Calculations on the V(Sr)× defect in monoclinic SrBiO3 (in the strontium-rich limit) with r²SCAN yield a defect formation energy of 7.38 eV.

With r²SCAN, we obtain for a Si(Al)-Y(Al) pair in w-aluminum nitride a binding energy Eb (Si(Al)• + Y(Al)× ⇌ (Si(Al)–Y(Al))•, isolated defects minus complex) of 0.13 eV and a binding energy Eb (Si(Al)′ + Y(Al)× ⇌ (Si(Al)–Y(Al))′, isolated defects minus complex) of 0.57 eV.